First-principles data

We ran harmonic transition-state theory on RPBE//rev-vdW-DF2 on CH3CHCH2* dissociation to CH2CHCH2* + H* on CO/Ir(211) with 7.3 CO species/nm² (surface cell area 1.09 nm²) (remark: the layer rearranges into a higher form than its reference, and a lower one may exist; the layer rearranges into a lower form than its reference; the layer has a lower arrangement that the search missed; the barrier may be too high, as the path starts above the reactants' lowest state) and found that its log10 of the reverse reaction rate per site in s⁻¹ at unit coverages and 300 °C is 7.6.
When the elementary step SiH4* + F* ⟶ SiH3* + HF* on F-precovered Mo(321) at 10.8 F per nm² (surface cell area 1.11 nm²) is calculated with harmonic transition-state theory on RPBE//rev-vdW-DF2 (remark: the layer rearranges into a higher form than its reference, and a lower one may exist), the log10 of the reverse reaction rate per site in s⁻¹ at unit coverages and 300 °C is 1.7.